| Formula | Space group | System | experiment | Theory | Result |
|---|---|---|---|---|---|
| matlockite-type BaBrF | - | at 300 K | - | r2SCAN+rVV10 | lattice thermal conductivity κ_L in the a direction 3.3 W m⁻¹ K⁻¹; κ_L,b 3.3 W m⁻¹ K⁻¹; lattice thermal conductivity along [001] 2.3 W m⁻¹ K⁻¹ |
| Ca2HfSnN4 | P2/m | at 600 K | - | r2SCAN | phonon thermal conductivity (κ_ph) 4.1 W m⁻¹ K⁻¹; lattice contribution to thermal conductivity in the isotopically pure limit 4.1 W m⁻¹ K⁻¹; κ_L at 100 nm grain size 3.2 W m⁻¹ K⁻¹; thermal diffusivity due to phonons 1.4 mm²/s; volumetric heat capacity at constant volume 2.98 MJ/(m³ K); C_v-weighted anharmonic phonon linewidth as % of frequency 5.6 |
| BaGdCuSe3 | Cmcm | at 600 K | - | r2SCAN+rVV10 | lattice thermal conductivity κ_L in the a direction 1.5 W m⁻¹ K⁻¹; κ_L,b 0.74 W m⁻¹ K⁻¹; lattice thermal conductivity along [001] 0.82 W m⁻¹ K⁻¹ |
| GeTe | Pnma | at 300 K | GeTe (R3m): thermal conductivity = 2.04 W/(m K) (lattice part), thermal conductivity = 8 W/(m K) (300 K) | r2SCAN+rVV10 | lattice thermal conductivity κ_L in the a direction 0.93 W m⁻¹ K⁻¹; κ_L,b 6.2 W m⁻¹ K⁻¹; lattice thermal conductivity along [001] 2.5 W m⁻¹ K⁻¹ |
| InGeSe3 | P-31m | at 300 K | - | r2SCAN+rVV10 | lattice thermal conductivity κ_L in the a direction 4.5 W m⁻¹ K⁻¹; κ_L,b 4.5 W m⁻¹ K⁻¹; lattice thermal conductivity along [001] 1.3 W m⁻¹ K⁻¹ |
| Cd2ZnS3 | Imm2 | at 300 K | - | r2SCAN | lattice thermal conductivity κ_L in the a direction 11 W m⁻¹ K⁻¹; κ_L,b 9.2 W m⁻¹ K⁻¹; lattice thermal conductivity along [001] 10 W m⁻¹ K⁻¹ |
| Ba3Mg2As4 | C2/m | at 600 K | - | r2SCAN+rVV10 | lattice thermal conductivity κ_L in the a direction 0.99 W m⁻¹ K⁻¹; κ_L,b 1.5 W m⁻¹ K⁻¹; lattice thermal conductivity along [001] 0.87 W m⁻¹ K⁻¹ |
| Sr2InRuO6 | P21/c | at 600 K | - | r2SCAN | phonon thermal conductivity (κ_ph) 2.0 W m⁻¹ K⁻¹; lattice contribution to thermal conductivity in the isotopically pure limit 2.0 W m⁻¹ K⁻¹; κ_L at 100 nm grain size 1.8 W m⁻¹ K⁻¹; thermal diffusivity due to phonons 0.68 mm²/s; volumetric heat capacity at constant volume 3.00 MJ/(m³ K); C_v-weighted anharmonic phonon linewidth as % of frequency 6.7 |
| Ce3MnGaS7 | P63 | at 600 K | - | r2SCAN | lattice thermal conductivity κ_L in the a direction 0.89 W m⁻¹ K⁻¹; κ_L,b 0.89 W m⁻¹ K⁻¹; lattice thermal conductivity along [001] 1.2 W m⁻¹ K⁻¹ |
| ordered Ga0.8Al0.2Sb | R3m | at 300 K | - | r2SCAN+rVV10 | phonon thermal conductivity (κ_ph) 31 W m⁻¹ K⁻¹; lattice contribution to thermal conductivity in the isotopically pure limit 32 W m⁻¹ K⁻¹; κ_L at 100 nm grain size 9.0 W m⁻¹ K⁻¹; thermal diffusivity due to phonons 23 mm²/s; volumetric heat capacity at constant volume 1.37 MJ/(m³ K); C_v-weighted anharmonic phonon linewidth as % of frequency 0.45 |
| ReAlGe | I4mm | at 300 K | - | r2SCAN | phonon thermal conductivity (κ_ph) 21 W m⁻¹ K⁻¹; lattice contribution to thermal conductivity in the isotopically pure limit 21 W m⁻¹ K⁻¹; κ_L at 100 nm grain size 13 W m⁻¹ K⁻¹; thermal diffusivity due to phonons 8.0 mm²/s; volumetric heat capacity at constant volume 2.61 MJ/(m³ K); C_v-weighted anharmonic phonon linewidth as % of frequency 0.58 |
| Y2Cu(SO4)2(TeO3)2 | P-1 | at 600 K | - | r2SCAN | phonon thermal conductivity (κ_ph) 1.4 W m⁻¹ K⁻¹; lattice contribution to thermal conductivity in the isotopically pure limit 1.4 W m⁻¹ K⁻¹; κ_L at 100 nm grain size 1.3 W m⁻¹ K⁻¹; thermal diffusivity due to phonons 0.49 mm²/s; volumetric heat capacity at constant volume 2.76 MJ/(m³ K); C_v-weighted anharmonic phonon linewidth as % of frequency 6.0 |
| Sr2DyRuO6 | P21/c | at 300 K | - | r2SCAN | phonon thermal conductivity (κ_ph) 3.2 W m⁻¹ K⁻¹; lattice contribution to thermal conductivity in the isotopically pure limit 3.2 W m⁻¹ K⁻¹; κ_L at 100 nm grain size 2.4 W m⁻¹ K⁻¹; thermal diffusivity due to phonons 1.3 mm²/s; volumetric heat capacity at constant volume 2.47 MJ/(m³ K); C_v-weighted anharmonic phonon linewidth as % of frequency 2.8 |
| Gd3BiO7 | Cmcm | at 300 K | - | r2SCAN | phonon thermal conductivity (κ_ph) 2.2 W m⁻¹ K⁻¹; lattice contribution to thermal conductivity in the isotopically pure limit 2.2 W m⁻¹ K⁻¹; κ_L at 100 nm grain size 1.7 W m⁻¹ K⁻¹; thermal diffusivity due to phonons 0.93 mm²/s; volumetric heat capacity at constant volume 2.37 MJ/(m³ K); C_v-weighted anharmonic phonon linewidth as % of frequency 6.0 |
| AgAuGa2O4 | P-6m2 | at 600 K | - | r2SCAN | lattice thermal conductivity κ_L in the a direction 8.7 W m⁻¹ K⁻¹; κ_L,b 8.7 W m⁻¹ K⁻¹; lattice thermal conductivity along [001] 7.8 W m⁻¹ K⁻¹ |
| La3MnAlS7 | P63 | at 300 K | - | r2SCAN | lattice thermal conductivity κ_L in the a direction 1.6 W m⁻¹ K⁻¹; κ_L,b 1.6 W m⁻¹ K⁻¹; lattice thermal conductivity along [001] 2.2 W m⁻¹ K⁻¹ |
| Sc2S3 | Pnma | at 300 K | - | r2SCAN | phonon thermal conductivity (κ_ph) 2.3 W m⁻¹ K⁻¹; lattice contribution to thermal conductivity in the isotopically pure limit 2.3 W m⁻¹ K⁻¹; κ_L at 100 nm grain size 1.9 W m⁻¹ K⁻¹; thermal diffusivity due to phonons 1.2 mm²/s; volumetric heat capacity at constant volume 1.88 MJ/(m³ K); C_v-weighted anharmonic phonon linewidth as % of frequency 3.4 |
| Ca6PtO8 | Fm-3m | at 300 K | - | r2SCAN | phonon thermal conductivity (κ_ph) 12 W m⁻¹ K⁻¹; lattice contribution to thermal conductivity in the isotopically pure limit 12 W m⁻¹ K⁻¹; κ_L at 100 nm grain size 6.7 W m⁻¹ K⁻¹; thermal diffusivity due to phonons 5.0 mm²/s; volumetric heat capacity at constant volume 2.40 MJ/(m³ K); C_v-weighted anharmonic phonon linewidth as % of frequency 1.3 |
| Mn2CrSbO6 | P21/c | at 300 K | - | r2SCAN+U | lattice thermal conductivity κ_L in the a direction 4.2 W m⁻¹ K⁻¹; κ_L,b 4.1 W m⁻¹ K⁻¹; lattice thermal conductivity along [001] 4.6 W m⁻¹ K⁻¹ |
| KCrV2O7 | P2/c | at 300 K | - | r2SCAN+U | lattice thermal conductivity κ_L in the a direction 1.3 W m⁻¹ K⁻¹; κ_L,b 4.7 W m⁻¹ K⁻¹; lattice thermal conductivity along [001] 6.0 W m⁻¹ K⁻¹ |
| okayamalite (Ca2SiB2O7) | - | at 600 K | - | r2SCAN | lattice thermal conductivity κ_L in the a direction 5.6 W m⁻¹ K⁻¹; κ_L,b 5.6 W m⁻¹ K⁻¹; lattice thermal conductivity along [001] 4.1 W m⁻¹ K⁻¹ |
| quartz-type BAsO4 | P3121 | at 300 K | - | r2SCAN | phonon thermal conductivity (κ_ph) 11 W m⁻¹ K⁻¹; lattice contribution to thermal conductivity in the isotopically pure limit 12 W m⁻¹ K⁻¹; κ_L at 100 nm grain size 6.2 W m⁻¹ K⁻¹; thermal diffusivity due to phonons 4.8 mm²/s; volumetric heat capacity at constant volume 2.38 MJ/(m³ K); C_v-weighted anharmonic phonon linewidth as % of frequency 1.2 |
| BiMg2ScO6 | R3 | at 600 K | - | r2SCAN | lattice thermal conductivity κ_L in the a direction 4.3 W m⁻¹ K⁻¹; κ_L,b 4.3 W m⁻¹ K⁻¹; lattice thermal conductivity along [001] 4.4 W m⁻¹ K⁻¹ |
| Tb2Cu(SO4)2(TeO3)2 | P-1 | at 600 K | - | r2SCAN | phonon thermal conductivity (κ_ph) 1.3 W m⁻¹ K⁻¹; lattice contribution to thermal conductivity in the isotopically pure limit 1.3 W m⁻¹ K⁻¹; κ_L at 100 nm grain size 1.2 W m⁻¹ K⁻¹; thermal diffusivity due to phonons 0.48 mm²/s; volumetric heat capacity at constant volume 2.75 MJ/(m³ K); C_v-weighted anharmonic phonon linewidth as % of frequency 6.0 |